Computed values

ZnY2SnS6 in P-6m2 by PW91 (remark: doubtful) -> density of electronic states g(E) within roughly 0.2 eV on either side of the Fermi level 0.190 states/eV per atom